DFT results

| formula | space group | case | method | remark | result |
|---|---|---|---|---|---|
| gas-phase reaction Al(hfac)I2 → Al(hfac)I + I | - | hfac: hexafluoroacetylacetonate | optB88-vdW//PBE0-D3(BJ) | not checked against measurements | ΔH_rxn at 298 K 271.7 kJ/mol |
| 3C-SiC | F-43m | Ni replacing C, neutral charge state | HSE06 (partly with r2SCAN force constants) + T-matrix and Boltzmann transport | the same calculation in r2SCAN missed its lab check; may not be converged in the phonon mesh; rough, as it's largely extrapolated to long waves; from a small supercell, whose images affect the defect strongly | κL at room temperature with 1 × 10²¹ defects/cm³ 41.5 W/m-K |
| O⁻ production by DEA to gas-phase VO(NH2)3 with V(NH2)3 as the neutral fragment | - | - | PBE0-D3(BJ)//ωB97X-D3(BJ) | not checked against measurements | thermodynamic energy threshold E_thr at 0 K 4.62 eV |
| second intermediate in the aqueous cleavage of the Si-N bond of Si(NH2)2(OH)-N(SiH3)2 (a cluster model of silicon nitride) by acid hydrolysis with H3O⁺ | - | 3 further explicit waters, etchant at 1 mol/L, associative path; at this point: adduct | B3LYP-D4/C-PCM | - | distance between the central Si and the leaving N 1.755 angstrom |
| single Ru atom adsorbed on Co(0001) at a biaxial strain of −1.5% | - | - | transition-state theory on r2SCAN+rVV10 with RPBE's prefactor | not checked against measurements; only a scale, as the barrier is under 3 kT | site-to-site jump frequency per path along the easiest direction at 25 °C 2.4e+11 s⁻¹; site-to-site jump frequency per path along the easiest direction at 100 °C 3.6e+11 s⁻¹; site-to-site jump frequency per path along the easiest direction at 250 °C 5.9e+11 s⁻¹; site-to-site jump frequency per path along the easiest direction at 400 °C 7.7e+11 s⁻¹ |
| a shorted capacitor of polar (Pca21) Hf0.5Zr0.5O2 (001) between Ti-ended TiN(111) electrodes | - | 8 cation planes thick, ordered alloy, rock-salt TiN strained to fit the film, abrupt single-domain model, polarization counted from cubic fluorite, with 1/2 O added for each outermost cation at its top interface, polarized toward the top interface | TASK on r2SCAN+rVV10 geometries | not checked against measurements; the reference film became distorted at an interface | change in electron barrier height at the top interface relative to the stoichiometric interface -0.13 eV |
| melt-quenched amorphous InGaZnO4 (quench rate 3 K/ps) | - | In atom (bonded to 4 O at 2.03 to 2.18 Å), no defects, quench #5 | r2SCAN with semicore states | such values missed their lab check, which had only other elements; a learned potential made the glass | ¹¹⁵In nuclear quadrupole coupling constant (C_Q) -287 MHz |
| interstitial Co atom in amorphous hydrogenated silicon carbonitride, a-SiCN:H, containing 39 at.% H | - | ensemble mean over amorphous models, lowest-energy site in each | PBEsol on r2SCAN geometries | not checked against measurements; the glass is a bond-switching model; inside a band | ε(+1/+2) − Ev -0.02 eV |
| amorphous 5:1:6 indium-gallium-zinc oxide | - | Zn atom (bonded to 4 O at 1.89 to 2.12 Å), no defects, quench #3 | r2SCAN | such values missed their lab check; a learned potential made the glass | ⁶⁷Zn NMR quadrupolar coupling parameter C_Q 27.5 MHz; asymmetry parameter of the nuclear quadrupole interaction 0.70 |
| monoclinic ZrO2 | - | F-H pair (F(i)–H(i)), charge 0, C1 symmetry, local vibrational mode: the highest of 2, mainly a stretch of O-H | r2SCAN | the structure may be metastable in r2SCAN; the neighbours' giving way would lower it by roughly 2% | single-mode anharmonic fundamental ν01 3413 1/cm; anharmonic first-overtone frequency 6627 1/cm; anharmonic v = 0 → 1 transition wavenumber on deuteration (H → D) 2521 1/cm; anharmonicity-corrected H/D isotopic wavenumber ratio 1.354; (ν_anh − ν_harm)/ν_harm -5.3 % |
| W(110)/a-SiO2/W(110) (+1.8 O/nm²) | - | O atom (bonded to 2 Si at 1.64 to 1.72 Å and 1 W at 2.46 Å; 2.5 Å into the amorphous SiO2 from the electrode's outer plane) in a stack | LAK ΔSCF on r2SCAN geometries | atoms' shifts narrowly missed their lab check; one small model of the interface; the stack has a lower, rebuilt form; the oxide's binding energies are probably too high | O 1s BE (vs. EF, calibrated to one measured line) 531.95 eV |
| P at the Σ9 (221)[1-10] symmetric tilt boundary in face-centred cubic Cu | - | replacing Cu, 5.21 solute atoms per nm² | PBEsol + Landauer transport | the same calculation in r2SCAN missed its lab check on pure metals' clean boundaries; may not be converged | solute-induced increase in specific grain boundary resistance 0.263 fΩ m²; RA product 0.510 fΩ m²; mean reflection coefficient for electrons 36.7 %; ballistic Landauer conductance per unit area 0.7205 ×10¹⁵ S/m² |
| w-AlN | - | O interstitial defect, uncharged defects, concentration 1×10^20 cm^-3 | r2SCAN + T-matrix and Boltzmann transport | this method missed its lab check | average defect scattering rate of 2 THz phonons from the force-constant difference alone 0.37 ns⁻¹; average defect scattering rate of 3 THz phonons from the force-constant difference alone 2.0 ns⁻¹; average defect scattering rate of 4 THz phonons from the force-constant difference alone 7.4 ns⁻¹; average defect scattering rate of 6 THz phonons from the force-constant difference alone 73 ns⁻¹; average defect scattering rate of 8 THz phonons from the force-constant difference alone 82 ns⁻¹; average defect scattering rate of 12 THz phonons from the force-constant difference alone 49 ns⁻¹ |
| α-In2Se3-structured Ga2Se3 single layer | - | εxx = εyy = +1%, uniform P → −P switching in a fixed cell | r2SCAN | not checked against measurements | switching barrier 22.13 meV per 5-atom cell |
| CaHgSn | P6_3mc | r2SCAN-relaxed structure | r2SCAN+SOC + Boltzmann transport with a constant mean free path | the same calculation in r2SCAN missed its lab check; a component's sign depends on the scattering that is assumed; so anisotropic that a polycrystal's value can lie far from the mean | low-field Hall coefficient R0 for H ∥ a at T = 295 K -81.0 ×10⁻¹⁰ m³/C; low-field ordinary Hall coeff. (295 K, B ∥ c, n-type negative) -84.0 ×10⁻¹⁰ m³/C; ordinary RH at 295 K (low-field limit, directional average, negative if electron-like) -82.0 ×10⁻¹⁰ m³/C |
| electron-induced heterolytic dissociation W(CO)4(NH3) → W(CO)4⁻ + NH3⁺ in the gas phase | - | - | ωB97M-V//ωB97X-D3(BJ) | not checked against measurements | thermodynamic energy threshold E_thr at 0 K 9.78 eV |
| reaction IrF6(g) + 4/5 Si2H6(g) → IrSi(s) + 3/5 SiHF3(g) + 21/5 HF(g) | - | - | optB88-vdW//rev-vdW-DF2 | this method missed its lab check, putting depositions too far uphill | reaction energy (electronic) -9.54 eV; reaction free energy at 200 °C with each gas at 1 bar -11.23 eV; reaction free energy at 300 °C with each gas at 1 bar -11.62 eV; reaction free energy at 400 °C with each gas at 1 bar -12.02 eV |
| gaseous MoOF4 | - | name: tetrafluorooxomolybdenum | ωB97M-V//ωB97X-D3(BJ) | - | change in cation energy upon geometry optimization from the neutral structure -1.10 eV; E(anion//anion) − E(anion//neutral) -0.54 eV |
| alpha-quartz SiO2 | P3_221 | C-P pair (C(Si)–P(Si)), charge 0, spin 1/2, about C1 symmetry, nucleus: Si with 4 O at 1.61 to 1.62 Å, 2.89 Å from the atom with the most spin | r2SCAN on HSE06 geometries | this charge is never the stable one; the isotropic part lacks core polarization | isotropic part of the ²⁹Si hyperfine tensor -11.2 MHz; b(²⁹Si) (A∥ = a + 2b) -1.96 MHz |
| cleavage of the W–O bond by aqueous Cl⁻ in the WO2(OH)-OWO2OH cluster model of WO3 | - | 3 extra explicit H2O, [etchant] = 1 M, incoming ligand coordinates to the metal first | ωB97M-V/C-PCM//B3LYP-D4 | this method missed its lab check; the metal has fewer neighbors than in many solids, so may react far more easily than its film; the metal may hold too few waters; ωB97M-V's barriers on metals are below measured ones; forms with a further bridge, which can be much lower, were left out | effective activation Gibbs energy at 25 °C (maximum rise above the lowest preceding minimum, reactants included) 54.3 kJ/mol; log10 k (Eyring, per bond, k in s⁻¹, 25 °C, 1 M etchant) 3.3 |
| Si2H6/Ge(100)-p(2×2), clean surface with buckled dimers | - | molecular adsorbate, areal density 0.78 nm⁻² | HSE06-D3//r2SCAN+rVV10 | the same calculation in r2SCAN+rVV10 missed its lab check; at best metastable, as a reacted form is lower in r2SCAN+rVV10 | adsorption energy (negative if bound) -0.74 eV |
| gaseous Rh(OH)3 | - | name: trihydroxorhodium | PBE0-D3(BJ)//ωB97X-D3(BJ) | not checked against measurements | ionisation energy (vertical) 9.22 eV; adiabatic ionization energy 9.00 eV; vertical electron affinity 0.82 eV; adiabatic electron affinity EA_ad 1.97 eV; anion vertical detachment energy 2.72 eV |
| amorphous 3:1:2 indium-gallium-zinc oxide | - | O atom (bonded to 1 In and 2 Ga; to 1 In and 3 Ga without the defect; 2.18 Å from the defect) at an O vacancy holding two H (charge 0; as two H on metals; the missing O was bonded to 2 In and 1 Ga; nearest metals In at 1.8 Å, Ga at 2.1 Å, In at 2.4 Å, Ga at 3.1 Å and Zn at 3.4 Å) | r2SCAN | such values missed their lab check; a learned potential made the glass; includes a lasting rearrangement of the glass | ¹⁷O C_Q 2.74 MHz; asymmetry parameter of the nuclear quadrupole interaction 0.35 |
| the gas-phase dissociative electron attachment e⁻ + RhCp(CO)(PMe3) → RhCp(PMe3)⁻ + CO | - | - | ωB97M-V//ωB97X-D3(BJ) | not checked against measurements; far from the other functionals | thermodynamic energy threshold E_thr at 0 K 1.64 eV |